Computed values

Sr3Nb on amorphous ZrO2 was studied in r2SCAN (remark: a learned potential made the glass; this method failed a lab check: effective work function on HfO₂), where its effective work function equals 3.554 eV.